Calculated properties

[r²SCAN] Ti3Pt in Pm-3n, (1 0 0) facet: surface energy = 2.24 J/m²